DFT results

| crystal | system | theory | remark | result |
|---|---|---|---|---|
| pristine Mo(110) | band of the antisymmetric C-H stretch of CH3 bonded to three Mo (one mode per cell) at the reacting site before the step Me* → CH2* + H* (earlier: Me is adsorbed alone), 1.1 nm² cell | PBEsol | not checked against measurements | IR band intensity per simulation cell (electric field along the surface normal) 0.0 km/mol |
| amorphous InGaZnO4 with a surface OH density of 6.9 nm⁻² | band of the O-H stretch of weakly hydrogen-bonded OH bonded to two Zn (one mode per cell) at the reacting site after the step O-H* + SiH3(NiPr2) → O-SiH3* + HNiPr2, 1.2 nm² cell | rev-vdW-DF2 | not checked against measurements; one small patch, and a learned potential made the glass; the product may have lower forms | IR band intensity per simulation cell (electric field along the surface normal) 16 km/mol |
| α-cristobalite SiO2(101) with 4.9 single silanols per nm² | band of the O-H stretch of hydrogen-bonded OH bonded to Si (the lower in wavenumber of 2 such; one mode per cell) at the reacting site after the step O-H* + SiMe3(OMe) → O-SiMe2(OMe)* + CH4, 1.6 nm² cell | r2SCAN+rVV10 | not checked against measurements; the product may have lower forms | IR band intensity per simulation cell (electric field along the surface normal) 190 km/mol |
| (0001) surface of β-Si3N4 bearing 6.0 NH2 and 6.0 NH per square nanometer | band of the wag of NH2 bonded to Hf and Si (the lower in wavenumber of 2 such; one mode per cell) at the reacting site after the step N-H* + N-HfCl3* → (N)2HfCl2* + HCl (earlier: HfCl4 binds at N-H and loses Cl as HCl), 1.5 nm² cell | PBEsol | not checked against measurements; another conformer than in r2SCAN+rVV10; the product may have lower forms; less sure, as it couples to atoms that were held; rough, from few k-points | sum of the two in-plane components of the infrared intensity per cell 100 km/mol |
| bare InP(110) | band of the antisymmetric deformation of CH3 bonded to N (3 modes per cell) at the reacting site after the step SiMe3(NMe2) → SiMe3* + NMe2*, 1.5 nm² cell | r2SCAN+rVV10 | not checked against measurements; the product may have lower forms | IR band intensity per simulation cell (electric field along the surface normal) 3.2 km/mol |
| H/Si(110) (H-capped everywhere but the reacting site) | band of the umbrella of CH3 bonded to Ga (2 modes per cell) at the reacting site after the step Ga(CH3)3(g) → Ga(CH3)2* + CH3* (at two bonded surface atoms (bare Si and bare Si)), 1.3 nm² cell | rev-vdW-DF2 | not checked against measurements; the product may have lower forms | IR band intensity per simulation cell (electric field along the surface normal) 1.1 km/mol |
| amorphous Al2O3 with a surface OH density of 7.2 nm⁻² | band of the symmetric Al-O stretch of OH bonded to two Al (one mode per cell), 1.1 nm² cell | PBEsol | not checked against measurements; one small patch, and a learned potential made the glass; less sure, as it couples to atoms that were held | IR band intensity per simulation cell (electric field along the surface normal) 12 km/mol |
| pristine Ru(0001) | band of the umbrella of CH3 bonded to N (mixed with the antisymmetric deformation of CH3 bonded to N; 2 modes per cell) at the reacting site before the step NMe2* + H* → HNMe2 (earlier: HNMe2 dissociates at a bond to H), 1.0 nm² cell | r2SCAN+rVV10 | not checked against measurements | IR band intensity per simulation cell (electric field along the surface normal) 2.8 km/mol |